First-principles data

When In replacing Ta (In_Ta) (12-fold site) in Ta3B2 in P4/mbm (on 1 of 18 sublattice sites) is calculated with OFR2 (remark: doubtful: it includes the strain energy of another functional's geometry), the substitutional energy is 2.38 eV.
When Ta replacing Sc (Ta_Sc) in ScNi2Cu4 in I4/mmm (on 1 of 4 sublattice sites) is calculated with r²SCAN, the substitutional energy is 1.85 eV.